First-principles data

| Crystal | Space group | System | Theory | Remark | E<sub>vac</sub> − E<sub>VBM</sub> [eV] |
|---|---|---|---|---|---|
| In<sub>3</sub>N<sub>5</sub>Sc<sub>2</sub> | R3m | (11-20) face, 5.2 Å film | HISS | - | 5.30 |
| Cd5S2Se3 | I-4m2 | (100) surface, 6.3 Å film | r2SCAN meta-GGA | - | 5.90 |
| GeO<sub>6</sub>Pd<sub>2</sub> | C2/m | two-dimensional structure, 3 layers | rVV10 | - | 8.01 |
| double perovskite Ca<sub>2</sub>O<sub>6</sub>OsSc | - | (010) face, 5.6 Å film | r²SCAN+D3(BJ)-ATM | not the ground state | 4.63 |
| AsIn<sub>5</sub>PSb<sub>3</sub> | Imm2 | (010) face, 4.5 Å film | optPBE-vdW | - | 4.90 |
| Ba<sub>2</sub>BiFeO<sub>6</sub> | Fm-3m | (110) face, 11.7 Å film | DFT (PBEsol) | not the ground state | 4.59 |
| Ga2NP | Pmc21 | (110) surface, 9.1 Å film | HISS | - | 6.11 |
| Sb<sub>4</sub>Se<sub>3</sub>Te<sub>3</sub> | Cm | two-dimensional structure, 1 layer | HSE06@PBE | doubtful | 5.31 |
| CoGeO3 | C2/c | (001) surface, 7.4 Å film | r2SCAN meta-GGA | - | 5.85 |
| Al<sub>3</sub>GaInSb<sub>5</sub> | Cm | (010) face, 4.4 Å film | r2SCAN meta-GGA | - | 5.26 |
| Al<sub>2</sub>GaInP<sub>2</sub>Sb<sub>2</sub> | Cm | (010) face, 10.4 Å film | r2SCAN meta-GGA | - | 4.82 |
| nickel metavanadate | Amm2 | (010) face, 5.3 Å film | r2SCAN meta-GGA | - | 7.84 |
| phosphorus | - | two-dimensional structure | DFT (PBEsol) | - | 4.94 |
| CdN<sub>2</sub>Si | I-42d | (110) face, 6.7 Å film | HSE06 hybrid DFT | - | 6.06 |
| Al<sub>2</sub>InNP<sub>2</sub> | I-4m2 | (100) face, 3.7 Å film | DFT (PBEsol) | - | 4.80 |
| BeCdHgTe<sub>3</sub> | Cm | (010) face, 4.3 Å film | DFT (PBEsol) | - | 5.28 |
| rubidium nickel tribromide | P6<sub>3</sub>/mmc | (10-10) face, 6.3 Å film | HSE06 hybrid DFT | not the ground state | 6.20 |
| vacancy-ordered double perovskite rubidium hexabromopalladate | Fm-3m | (110) face, 14.6 Å film | TASK | - | 6.83 |
| Cl<sub>6</sub>CrNaTl<sub>2</sub> | P-3m1 | (10-10) face, 11.9 Å film | DFT (PBEsol) | - | 5.74 |
| B2CS | I-42d | (110) surface, 5.8 Å film | DFT (PBEsol) | - | 5.12 |
| At | Cmce | sheet, 4 layers | r²SCAN+D3(BJ) | - | 5.81 |
| Cs2CuBrCl6 | I4/mmm | (100) surface, 7.5 Å film | DFT (PBEsol) | - | 6.70 |
| Al<sub>2</sub>GeMgN<sub>4</sub> | I-42m | (100) face, 9.0 Å film | r2SCAN meta-GGA | - | 6.14 |
| AgO<sub>4</sub>VZn | I-4 | (100) face, 7.6 Å film | PBEsol+U | - | 6.70 |